[r2SCAN+rVV10] ordered W0.5Mo0.5SeTe (Pmm2, No. 25), neutral V_{Te} (next to 3 Mo), 24-atom cell, from the pure elements: ΔE_f = 2.94 eV
[HSE06] Co2Pt3Cu(101) (P4/mmm, No. 123), 5.2 Å film: density of electronic states g(E) within roughly 0.2 eV on either side of the Fermi level = 0.387 states/eV per atom, spin polarisation in the vicinity of the Fermi level = -2.10 %, maximum local spin moment = 2.446 Bohr magnetons
[PBEsol+DMFT] CrHfCN (Cm, No. 8), Mn_{Cr}, 1 in 8: largest paramagnetic-state d-shell local moment at long times = 2.955 Bohr magnetons, largest unscreened (instantaneous) d-shell local moment = 3.245 Bohr magnetons
[PBEsol] Hf6In2N (Fm-3m, No. 225): ν (Hill average) = 0.346, longitudinal wave velocity of the polycrystalline aggregate = 3.968 km s⁻¹, transverse sound velocity v_t of the polycrystalline aggregate = 1.923 km s⁻¹, Debye temperature from elastic wave velocities = 241.3 K